The (110) face of Al2CuAgTe4 (#82) (terminated by Te over CuAlTe, from the bulk band edges) was studied in DFT-HSE06, where its electron affinity χ equals 3.44 eV.